Within DD-PBE0 on HSE06 geometries, the complex formed by a B-for-Si substitution and a vanadium-for-Si substitution in 4H-CSi (4H polytype, charge -1, spin 1/2, on the hexagonal site of Si and the quasi-cubic site of Si, about C1 symmetry, nucleus: C with 3 Si at 1.87 to 1.88 Å and 1 V at 2.02 Å, 2.02 Å from the atom with the most spin) is found to have an isotropic ¹³C hyperfine coupling a of -17.8 MHz, an axial ¹³C hyperfine coupling b (A∥ = a + 2b) of 0.80 MHz and a net spin on the atom (in its Voronoi cell) of -0.006 electrons.